Calculated properties

H interstitial close to the Ge(001)/GeO2 interface (4.2 Å from interface 1 into the Ge, q = +1: bonded to 2 Ge, q = -1: bonded to 1 Ge) was studied in HSE06 (remark: one site in one model; a metastable level; its rebonding leaves an atom further out short of a bond; this method missed its lab check; includes rebonding), where its configuration coordinate displacement ΔQ for the 0/-1 transition equals 11.1 amu^½ Å.